Computed values

Task: estimate the DFT-r2SCAN result for La8Ga2Al (Immm).
Answer: absorption of a small sphere in water (400 to 700 nm) 15 μm²/μm³ and absorption of a small sphere in water (700 to 1350 nm) 3.6 μm²/μm³

Q: What does DFT-r2SCAN give for In<sub>6</sub>Sn (#148)?
A: The reflectance (450 nm) is 87 %, the reflectance (550 nm) is 86 %, the reflectance (633 nm) is 85 % and the reflectance (650 nm) is 85 %.